Within transition-state theory on r2SCAN+rVV10, the reaction Ta(NMe2)5 → Ta(NMe2)4* + NMe2* (Ta(NMe2)5 = pentakis(dimethylamido)tantalum) on bare Mo(110) surface (1.12 nm² cell, gas at 10 Pa) (remark: this method missed its lab check on sticking probabilities; the adsorbed molecule has a nearly broken bond; the saddle covers only part of the step; with estimated vibrations) is found to have a log10 of the prefactor of the reaction from the adsorbed state in s⁻¹ (250 °C) of 13.3 and a log10 of the rate constant of the reaction from the adsorbed state in s⁻¹ (250 °C) of 1.1.